First-principles data

MgFeCr4O8 [Imm2], +1.5% uniaxial strain along [100], other dimensions held by PBEsol => largest spin moment on one atom 3.545 μB